Task: estimate the r²SCAN result for LaSc3Al8 in #160.
Answer: interband contribution to ε2 at 3 eV 17 and interband contribution to ε2 at 5 eV 8.9

Q: What does r²SCAN give for Sr3Mg2Ga4 in C2/m?
A: The interband contribution to ε2 at 0.5 eV is 39, the interband contribution to ε2 at 0.75 eV is 27, the interband contribution to ε2 at 1 eV is 26, the interband contribution to ε2 at 1.25 eV is 20, the interband contribution to ε2 at 1.5 eV is 18 and the interband contribution to ε2 at 2 eV is 21.

Task: estimate the r²SCAN result for Cu3Ga in #194.
Answer: interband contribution to ε2 at 0.5 eV 59, interband contribution to ε2 at 0.75 eV 41, interband contribution to ε2 at 1 eV 19, interband contribution to ε2 at 1.25 eV 8.2, interband contribution to ε2 at 1.5 eV 5.6 and interband contribution to ε2 at 2 eV 4.1

Q: What does r²SCAN give for Cu4AuZn8 in I4/mmm?
A: The interband contribution to ε2 at 0.5 eV is 81, the interband contribution to ε2 at 0.75 eV is 65, the interband contribution to ε2 at 1 eV is 49, the interband contribution to ε2 at 1.25 eV is 57, the interband contribution to ε2 at 1.5 eV is 56 and the interband contribution to ε2 at 2 eV is 31.

Q: What does r²SCAN give for LaCuSb in #187?
A: The interband contribution to ε2 at 0.5 eV is 0.00, the interband contribution to ε2 at 0.75 eV is 0.02, the interband contribution to ε2 at 1 eV is 0.50, the interband contribution to ε2 at 1.25 eV is 8.8, the interband contribution to ε2 at 1.5 eV is 18 and the interband contribution to ε2 at 2 eV is 13.

Q: What does r²SCAN give for Nb4GaSi in P4/mcc?
A: The interband contribution to ε2 at 0.5 eV is 54, the interband contribution to ε2 at 0.75 eV is 39, the interband contribution to ε2 at 1 eV is 36, the interband contribution to ε2 at 1.25 eV is 34, the interband contribution to ε2 at 1.5 eV is 33 and the interband contribution to ε2 at 2 eV is 25.

Q: What does r2SCAN+rVV10 give for BaCaNiZn in #160?
A: The interband contribution to ε2 at 0.5 eV is 83, the interband contribution to ε2 at 0.75 eV is 50, the interband contribution to ε2 at 1 eV is 23, the interband contribution to ε2 at 1.25 eV is 22, the interband contribution to ε2 at 1.5 eV is 20 and the interband contribution to ε2 at 2 eV is 11.

Task: estimate the r²SCAN result for Y3Pd2Ga9 in #71.
Answer: interband contribution to ε2 at 3 eV 17 and interband contribution to ε2 at 5 eV 8.5

Task: estimate the r²SCAN result for Ca2Rh2O7 in Fd-3m.
Answer: interband contribution to ε2 at 0.5 eV 37, interband contribution to ε2 at 0.75 eV 16, interband contribution to ε2 at 1 eV 11, interband contribution to ε2 at 1.25 eV 8.7, interband contribution to ε2 at 1.5 eV 4.6 and interband contribution to ε2 at 2 eV 2.5

Task: estimate the r²SCAN result for BaScNi4P4 in #123.
Answer: interband contribution to ε2 at 0.5 eV 47, interband contribution to ε2 at 0.75 eV 39, interband contribution to ε2 at 1 eV 25, interband contribution to ε2 at 1.25 eV 21, interband contribution to ε2 at 1.5 eV 12 and interband contribution to ε2 at 2 eV 7.4

Q: What does r²SCAN give for CaZr5N6 in #12?
A: The interband contribution to ε2 at 0.5 eV is 58, the interband contribution to ε2 at 0.75 eV is 51, the interband contribution to ε2 at 1 eV is 15, the interband contribution to ε2 at 1.25 eV is 6.6, the interband contribution to ε2 at 1.5 eV is 3.4 and the interband contribution to ε2 at 2 eV is 1.3.

Q: What does r²SCAN give for BaPt4Ge4 in #87?
A: The interband contribution to ε2 at 0.5 eV is 31, the interband contribution to ε2 at 0.75 eV is 26, the interband contribution to ε2 at 1 eV is 20, the interband contribution to ε2 at 1.25 eV is 15, the interband contribution to ε2 at 1.5 eV is 16 and the interband contribution to ε2 at 2 eV is 18.

Q: What does r²SCAN give for Mn5Fe3 in #65?
A: The interband contribution to ε2 at 0.5 eV is 43, the interband contribution to ε2 at 0.75 eV is 31, the interband contribution to ε2 at 1 eV is 36, the interband contribution to ε2 at 1.25 eV is 38, the interband contribution to ε2 at 1.5 eV is 42 and the interband contribution to ε2 at 2 eV is 33.

Q: What does r²SCAN give for LaPdPtZn2 in #44?
A: The interband contribution to ε2 at 3 eV is 13 and the interband contribution to ε2 at 5 eV is 5.9.

Q: What does r²SCAN give for YScCu2 in #123?
A: The interband contribution to ε2 at 0.5 eV is 56, the interband contribution to ε2 at 0.75 eV is 53, the interband contribution to ε2 at 1 eV is 25, the interband contribution to ε2 at 1.25 eV is 11, the interband contribution to ε2 at 1.5 eV is 7.3 and the interband contribution to ε2 at 2 eV is 7.1.

Task: estimate the r²SCAN result for MnNi2Cu in I-4m2.
Answer: interband contribution to ε2 at 3 eV 14 and interband contribution to ε2 at 5 eV 7.1

Q: What does r²SCAN give for Sr2CaAl in #123?
A: The interband contribution to ε2 at 0.5 eV is 74, the interband contribution to ε2 at 0.75 eV is 59, the interband contribution to ε2 at 1 eV is 26, the interband contribution to ε2 at 1.25 eV is 13, the interband contribution to ε2 at 1.5 eV is 10 and the interband contribution to ε2 at 2 eV is 4.9.

Q: What does r2SCAN+rVV10 give for La4SiPSe2 in #10?
A: The interband contribution to ε2 at 0.5 eV is 1.3, the interband contribution to ε2 at 0.75 eV is 1.1, the interband contribution to ε2 at 1 eV is 2.8, the interband contribution to ε2 at 1.25 eV is 6.7, the interband contribution to ε2 at 1.5 eV is 7.1 and the interband contribution to ε2 at 2 eV is 5.2.

Task: estimate the r²SCAN result for YIr2Al4 in Pnma.
Answer: interband contribution to ε2 at 0.5 eV 82, interband contribution to ε2 at 0.75 eV 59, interband contribution to ε2 at 1 eV 41, interband contribution to ε2 at 1.25 eV 32, interband contribution to ε2 at 1.5 eV 26 and interband contribution to ε2 at 2 eV 17

Q: What does r²SCAN give for Sr2Au7In2 in #12?
A: The interband contribution to ε2 at 0.5 eV is 85, the interband contribution to ε2 at 0.75 eV is 62, the interband contribution to ε2 at 1 eV is 39, the interband contribution to ε2 at 1.25 eV is 26, the interband contribution to ε2 at 1.5 eV is 18 and the interband contribution to ε2 at 2 eV is 11.

Task: estimate the r²SCAN result for MgIr4Ge6 in #121.
Answer: interband contribution to ε2 at 3 eV 13 and interband contribution to ε2 at 5 eV 12

Task: estimate the r²SCAN result for LaPtSn2 in Immm.
Answer: interband contribution to ε2 at 0.5 eV 42, interband contribution to ε2 at 0.75 eV 19, interband contribution to ε2 at 1 eV 19, interband contribution to ε2 at 1.25 eV 22, interband contribution to ε2 at 1.5 eV 19 and interband contribution to ε2 at 2 eV 19

Task: estimate the r²SCAN result for Ti3Ta3Ge4 in #38.
Answer: interband contribution to ε2 at 3 eV 15 and interband contribution to ε2 at 5 eV 11

Q: What does r²SCAN give for Sr2PdAu3Ga4 in P-4m2?
A: The interband contribution to ε2 at 3 eV is 6.0 and the interband contribution to ε2 at 5 eV is 6.0.